{"compound": "clean W(110)", "system": "ordered monolayer of the sulfonic acid C10H5F17O3S (R-SO3H → RSO3* + ½ H2, R = 1H,1H,2H,2H-perfluorodecyl), surface density 2.83 molecules per nm², 1 in each cell", "method": "r2SCAN+rVV10 on rev-vdW-DF2 geometries", "remark": "not checked against measurements", "ΔE_rxn per molecule (vs uncoated surface + gas, negative if favourable) [eV]": -3.37, "substrate work function before coating [eV]": 5.03}